[PET-OMat-S+D3(BJ) (machine-learned potential)] Sr₂TeI₂ (space group P-3m1) (remark: without LO-TO splitting): top zone-centre optical mode = 153 cm-1
[SCAN0] C6H9N3Se2 (space group P21): calculated band gap = 2.9 eV
[MVS] InSb (indium monoantimonide) (space group P6₃/mmc), under an applied pressure of 1 GPa (remark: doubtful): average Fermi velocity = 7.907 10⁵ m/s
[HSEsol] NiPt₂Cu₃ (space group Pmmm): volume per atom = 13 Å3/atom
[GGA-PBEsol] Ti₃Ni₂Ga₃ (space group P-62m): density of electronic states g(E) within roughly 0.2 eV on either side of the Fermi level = 0.792 states/eV per atom
[HSE06 hybrid DFT] Ag₄AlGa₃Te₈ (space group C2): volume per atom = 31 Å3/atom
[r2SCAN meta-GGA] Al4InGaP4As2 (space group Cm), +4.5% uniaxial strain along [001], other dimensions held: conduction-band effective mass = 0.35 mₑ
[OFR2] ScNb₂Al₄ (space group I4/mmm) (remark: doubtful: it includes the strain energy of another functional's geometry): heat of formation = -0.4 eV atom⁻¹